Crystal; Symmetry; Theory; Remark; Result
GaAlAg2S4; I-4; HLE17; doubtful; hole effective mass (harmonic mean over directions) 0.983 m0
Al2In2P2AsSb; P1; GGA-PBEsol; -; "hole effective mass (harmonic mean over directions) 0.155 m0; Hill shear modulus 32.95 GPa; isotropic Young's modulus in the Voigt–Reuss–Hill (VRH) scheme 84.56 GPa; max. Γ phonon freq. (computed cell) 421.8 1/cm; mixing enthalpy with respect to I-4 In4P2AsSb and I-4 Al4P2AsSb -0.702 meV/atom; νH 0.283"
K4TeSe; P4/mmm; LDA (VWN); doubtful; hole effective mass (harmonic mean over directions) 2.280 m0
InAl3S2Se4; P1; GGA-PBEsol; -; "hole effective mass (harmonic mean over directions) 0.616 m0; Hill shear modulus 19.14 GPa; isotropic Young's modulus in the Voigt–Reuss–Hill (VRH) scheme 47.39 GPa; max. Γ phonon freq. (computed cell) 483.7 1/cm; mixing enthalpy with respect to Cc Al2SSe2 and Cc In2SSe2 0.655 meV/atom; νH 0.238"
Ag2Pb2SeTeF2; P4mm; TASK; doubtful; hole effective mass (harmonic mean over directions) 0.408 m0
In2MgCl4; C2/m; GGA-PBEsol; -; "hole effective mass (harmonic mean over directions) 1.179 m0; Hill shear modulus 7.63 GPa; isotropic Young's modulus in the Voigt–Reuss–Hill (VRH) scheme 18.95 GPa; max. Γ phonon freq. (computed cell) 286.2 1/cm; νH 0.242; longitudinal acoustic velocity (polycrystalline average) 2.488 km/s"
AgBO2; C2/m; GGA-PBEsol; -; hole effective mass (harmonic mean over directions) 1.954 m0
Ge2AlTaO6; Pmm2; r²SCAN; doubtful; hole effective mass (harmonic mean over directions) 0.721 m0